Computed values

C5 Cs1 (Cmmm), (0 0 1)-oriented surface
functional: r2SCAN+rVV10
surface energy: 0.18 J/m2

Hf2 N4 Y1 Zr1 (R-3m), (0001)-oriented surface
functional: PBEsol
work function: 3.45 eV

BaSrCu2TeSeF2 (P4/nmm)
functional: HSE06
net moment: 0.00 μB/atom

In9 Se8 (P-6m2)
functional: r2SCAN+rVV10
volume: 32.1 Å³/atom

C1 Nb1 Ta1 (P3m1)
functional: r2SCAN
bulk modulus: 252 GPa

Ba3 H12 Y2 (P4/mbm)
functional: r2SCAN
density: 3.83 g/cm³
energy above competing phases: 35 meV/atom
cohesive energy: 3.13 eV/atom

Ba3 H2 O6 Si2 (R-3m)
functional: r2SCAN+rVV10
net moment: 0.00 μB/atom

Ba1 S2 Zn1 (C2/c), (1 1 0)-oriented surface
functional: r2SCAN+rVV10
surface energy: 0.52 J/m2